Relaxed structures from a DFT study of these cases:
- a 2-atom Mo cluster on bare IrO2(110)
- a single Mo adatom on bare IrO2(110)
- a 3-atom Mo cluster on bare IrO2(110)
- a 4-atom Mo cluster on bare IrO2(110)
- a 5-atom Mo cluster on bare IrO2(110)
- a 6-atom Mo cluster on bare IrO2(110)

They can include metastable forms and reference structures, such as a clean host or a free molecule. Learned potentials proposed many of the starting structures, and made any amorphous part.

A slab (Ir36Mo6O72, net moment 1.5 μB), relaxed in RPBE with the first 36 atoms held:
114
Lattice="11.395 0 0 -4.3741 10.5221 0 0 0 27.2" pbc="T T F"
O 0 0 2
O 8.767 1.754 2
O 6.139 3.507 2
O 3.51 5.261 2
O 0.882 7.015 2
O -1.746 8.768 2
O 2.398 0.748 3.21
Ir 4.383 0.877 3.21
Ir 10.081 0.877 3.21
O 6.369 1.006 3.21
O -0.23 2.501 3.21
Ir 1.755 2.63 3.21
Ir 7.453 2.63 3.21
O 3.741 2.76 3.21
O 8.536 4.255 3.21
Ir -0.873 4.384 3.21
Ir 4.824 4.384 3.21
O 1.112 4.514 3.21
O 5.908 6.008 3.21
Ir 2.196 6.138 3.21
Ir 7.894 6.138 3.21
O -1.516 6.267 3.21
O 3.28 7.762 3.21
Ir -0.432 7.892 3.21
Ir 5.266 7.892 3.21
O 7.251 8.021 3.21
O 0.652 9.516 3.21
Ir -3.06 9.645 3.21
Ir 2.638 9.645 3.21
O 4.623 9.775 3.21
O 0 0 4.419
O 8.767 1.754 4.419
O 6.139 3.507 4.419
O 3.51 5.261 4.419
O 0.882 7.015 4.419
O -1.746 8.768 4.419
O 4.243 0.689 5.186
O 1.657 2.448 5.186
O -0.979 4.167 5.171
O 7.778 5.955 5.168
O 5.108 7.693 5.162
O 2.502 9.499 5.173
O -1.136 6.83 6.34
O 7.615 8.59 6.348
O 6.745 1.57 6.371
Ir 3.037 1.702 6.448
Ir 8.735 1.705 6.446
O 4.121 3.32 6.372
Ir 0.417 3.458 6.431
Ir 6.111 3.451 6.434
O 1.494 5.075 6.355
Ir 3.481 5.207 6.436
Ir 9.201 5.205 6.397
Ir 0.849 6.964 6.424
Ir 6.537 6.973 6.388
Ir -1.789 8.722 6.43
Ir 3.908 8.727 6.402
O 4.992 10.343 6.361
Ir 1.274 10.478 6.433
Ir 6.978 10.477 6.442
O 1.945 0.083 6.524
O -0.672 1.839 6.515
O 8.102 3.59 6.498
O 5.467 5.339 6.48
O 2.833 7.098 6.489
O 0.2 8.85 6.508
O 7.933 6.176 7.607
O 5.246 7.932 7.631
O 4.404 0.912 7.723
O 1.796 2.685 7.719
O -0.824 4.406 7.667
O 2.682 9.736 7.674
O 0.801 6.894 8.433
O -1.799 8.705 8.447
O 8.718 1.658 8.511
O 6.006 3.27 8.481
O 3.39 5.123 8.465
O 6.937 10.435 8.486
O 5.798 5.897 9.368
O 8.457 4.161 9.578
Ir 7.802 6.063 9.599
Ir 2.521 9.547 9.646
Ir 4.274 0.78 9.719
Ir 1.667 2.507 9.707
Ir 4.697 4.251 9.734
O 3.141 7.668 9.692
Ir -0.465 7.797 9.714
Ir 5.111 7.765 9.695
O 7.133 7.934 9.688
Ir -3.107 9.557 9.719
Ir 9.994 0.722 9.806
Ir 7.329 2.458 9.764
Ir -0.914 4.252 9.825
Ir 2.088 6.052 9.754
O -1.568 6.167 9.849
O 0.561 9.428 9.758
O 2.319 0.643 9.885
O -0.276 2.327 9.865
O 4.473 9.664 9.883
O 6.259 0.862 9.975
O 3.614 2.641 9.963
O 1.039 4.392 9.996
O 0.818 6.964 10.965
O 5.921 3.249 11.127
O 3.572 5.392 11.071
O -1.872 8.5 11.06
O 6.847 10.161 11.145
O 8.707 1.676 11.223
Mo 8.878 3.619 11.481
Mo 6.552 5.056 11.601
Mo 6.688 8.228 11.728
Mo -2.673 6.789 11.961
Mo 4.806 6.726 12.198
Mo 7.018 6.232 13.612

A slab (Ir36Mo6O72, net moment 1.2 μB), relaxed in PBEsol with the first 36 atoms held:
114
Lattice="11.395 0 0 -4.3741 10.5221 0 0 0 27.2" pbc="T T F"
O 0 0 2
O 8.767 1.754 2
O 6.139 3.507 2
O 3.51 5.261 2
O 0.882 7.015 2
O -1.746 8.768 2
O 2.398 0.748 3.21
Ir 4.383 0.877 3.21
Ir 10.081 0.877 3.21
O 6.369 1.006 3.21
O -0.23 2.501 3.21
Ir 1.755 2.63 3.21
Ir 7.453 2.63 3.21
O 3.741 2.76 3.21
O 8.536 4.255 3.21
Ir -0.873 4.384 3.21
Ir 4.824 4.384 3.21
O 1.112 4.514 3.21
O 5.908 6.008 3.21
Ir 2.196 6.138 3.21
Ir 7.894 6.138 3.21
O -1.516 6.267 3.21
O 3.28 7.762 3.21
Ir -0.432 7.892 3.21
Ir 5.266 7.892 3.21
O 7.251 8.021 3.21
O 0.652 9.516 3.21
Ir -3.06 9.645 3.21
Ir 2.638 9.645 3.21
O 4.623 9.775 3.21
O 0 0 4.419
O 8.767 1.754 4.419
O 6.139 3.507 4.419
O 3.51 5.261 4.419
O 0.882 7.015 4.419
O -1.746 8.768 4.419
O 4.233 0.673 5.143
O 1.645 2.427 5.143
O -0.98 4.152 5.128
O 7.775 5.949 5.118
O 5.093 7.687 5.119
O 2.495 9.493 5.133
O 6.74 1.562 6.3
O 4.113 3.311 6.297
Ir 0.412 3.441 6.347
O 1.487 5.066 6.286
Ir 9.194 5.19 6.303
O -1.141 6.82 6.272
Ir 6.523 6.96 6.294
O 7.607 8.58 6.279
Ir 3.893 8.717 6.32
O 4.986 10.333 6.295
Ir 3.029 1.687 6.364
Ir 8.729 1.692 6.382
O -0.68 1.821 6.448
Ir 6.099 3.438 6.364
O 8.09 3.574 6.423
Ir 3.47 5.196 6.368
O 5.454 5.323 6.401
Ir 0.84 6.951 6.362
O 2.819 7.085 6.422
Ir -1.796 8.708 6.367
O 0.19 8.835 6.445
Ir 1.266 10.466 6.352
Ir 6.97 10.463 6.379
O 1.936 0.066 6.46
O -0.828 4.402 7.544
O 7.922 6.166 7.452
O 5.23 7.906 7.503
O 4.402 0.907 7.595
O 1.797 2.682 7.588
O 2.68 9.736 7.554
O 5.981 3.249 8.345
O 3.372 5.111 8.342
O 0.79 6.877 8.318
O -1.81 8.681 8.333
O 8.708 1.639 8.384
O 6.92 10.404 8.365
O 5.773 5.851 9.236
O 8.434 4.131 9.379
Ir 7.785 6.027 9.386
Ir 4.244 0.736 9.542
Ir 1.632 2.459 9.528
Ir 5.083 7.727 9.515
Ir -0.49 7.76 9.549
O 7.107 7.889 9.475
Ir 2.495 9.504 9.486
Ir 9.966 0.679 9.638
Ir 7.3 2.42 9.577
Ir -0.945 4.212 9.624
Ir 4.655 4.198 9.552
Ir 2.063 6.013 9.589
O 3.116 7.635 9.568
O 0.539 9.394 9.607
Ir -3.137 9.511 9.554
O 2.292 0.602 9.722
O -0.304 2.289 9.688
O -1.596 6.127 9.653
O 4.449 9.619 9.69
O 6.231 0.826 9.751
O 3.577 2.592 9.75
O 1.002 4.349 9.778
O 3.557 5.354 10.843
O 0.78 6.906 10.761
O -1.92 8.432 10.837
O 5.878 3.184 10.88
O 6.8 10.083 10.908
O 8.678 1.645 10.967
Mo 8.835 3.582 11.257
Mo 6.534 4.982 11.29
Mo 6.677 8.152 11.495
Mo -2.694 6.71 11.691
Mo 4.836 6.658 11.952
Mo 7.016 6.109 13.293
